{"compound": "model SiOCH: methylated a-SiO2, 2.8 Si-CH3 nm⁻², 1.4 OH nm⁻²", "system": "reaction O-H* + Ru(tmm)(CO)3 → O-Ru(CO)3(tmm·H)* (Ru(tmm)(CO)3 = tricarbonyl(trimethylenemethane)ruthenium) at a full inhibitor layer of 1,3-dimethylimidazol-2-ylidene (bound by IMe + H* → C5H9N2*; 0.7 per nm²), supercell area of 1.45 nm²", "method": "rev-vdW-DF2//r2SCAN+rVV10", "remark": "not checked against measurements; one patch of a glass that a learned potential made; the slab may have a lower form", "reaction energy (from the separated reactants to the adsorbed products) [eV]": -0.30}
{"compound": "the reaction AlI* + H* → Al* + HI* on Al/Ni-terminated NiAl(110)", "method": "RPBE//rev-vdW-DF2", "remark": "this method puts whole depositions too far uphill", "reaction energy (each species adsorbed separately) [eV]": 2.19}
{"compound": "amorphous Si3N4 surface with 4.3 NH2 nm⁻² and 4.3 NH nm⁻²", "system": "reaction Hhfac → hfac* + H* (by O-H scission, opening one of the surface's Si-N bonds; Hhfac = hexafluoroacetylacetone (enol)), supercell area of 1.16 nm²", "method": "r2SCAN+rVV10", "remark": "not checked against measurements; its edge-sharing tetrahedra may be unusually reactive; one patch of a glass that a learned potential made; the slab has a lower form", "reaction energy (from the separated reactants to the adsorbed products) [eV]": -0.87}
{"compound": "the reaction CF3C(O)O* → CF3CO* + O* on Ir(211)", "method": "r2SCAN+rVV10//rev-vdW-DF2", "remark": "not checked against measurements", "reaction energy (each species adsorbed separately) [eV]": -0.20}